Simulation summary

crystal  symmetry  method  net moment [μB/atom]
Ti4Nb3Rh  Pmmm  r²SCAN  0.00
PdNi₂Y₅  #140  r²SCAN  0.08
Ni₆MnHf  #123  r²SCAN  0.73
Cr₂CeK₃O₈  #8  r2SCAN+U  0.21
Ir₃Co₃Nb₂  #187  r²SCAN  0.00
Co₂TlCs₃F₈  #164  r2SCAN+U  0.00
FeSc₂Si₂  #12  r²SCAN  0.00
MnLiKS₂  #119  r²SCAN  0.00